crystal & space group & theory & remark & E$_{form}$ [eV per atom] \\
\hline
Cu$_{6}$As$_{2}$O$_{6}$SeS & R3 & HSE & doubtful: it relaxed to a cell whose proportions differ from the given one's by over 8% & -0.38 \\
Hf$_{3}$PtS$_{3}$Se$_{5}$ & P3m1 & r2SCAN+rVV10 & - & -1.35 \\
ZrNi2Ag3 & P6/mmm & r2SCAN+rVV10 & - & 0.23 \\
Ba$_{2}$LaSbO$_{6}$ & R$\bar{3}$ & SevenNet-l3i5+D3(BJ) (machine-learned potential) & - & -2.73 \\
Sc$_{3}$Ni$_{2}$Zn intermetallic & P4/mmm & DFT-LDA & - & -0.48 \\
sodium tin arsenide (NaSnAs) & P3m1 & MS2 & - & -0.34 \\
ScZr4In & Cmmm & r²SCAN & - & -0.20 \\
zirconium titanium platinum selenide (ZrTiPtSe$_{6}$) & P3m1 & r²SCAN & doubtful: it includes the strain energy of another functional's geometry & -1.10 \\
Cu2Ga2SeS3 & C2 & GGA-PBEsol & - & -0.57 \\
CaAuCu intermetallic & Imm2 & OFR2 & - & -0.47 \\
barium titanium ruthenium arsenide (BaTiRuAs$_{2}$) & I$\bar{4}$m2 & GGA-PBEsol & - & -0.87 \\
GaAl2P2As & I-4m2 & RPA@r2SCAN & - & -0.66 \\